Simulation summary

formula; space group; system; theory; ionization energy [eV]
LiMgH3; R-3; (11-20) surface, 9.9 Å film; GGA-PBEsol; 5.26
ordered Sn₀.₅Ge₀.₂₅Si₀.₂₅ (010); Pm; H-terminated 10.6 Å slab; HSE; 4.87